Within r2SCAN meta-GGA, an O atom (bonded to 4 Zn; 2.93 Å from the defect) at an O vacancy holding one H (charge -1; as H on metal; the missing O was bonded to 1 In and 2 Zn; nearest metals Zn at 1.9 Å, Zn at 1.9 Å, In at 2.5 Å, Zn at 3.0 Å and Ga at 3.1 Å) in amorphous In-Ga-Zn-O (In:Ga:Zn = 1:1:4) (remark: not checked against measurements; a learned potential made the glass; metals trap two of the electrons, and in HSE06 such forms are almost never as stable as charge +1; includes a lasting rearrangement of the glass; without the cell's charged background, about 0.2 eV higher per unit of positive charge; with the core hole its sign may differ) is found to have an initial-state oxygen 1s core-electron binding energy minus its mean value in the film without defects of -0.27 eV and a ΔE$_B$(O 1s, initial state) with respect to the same site in the defect-free cell of -0.18 eV.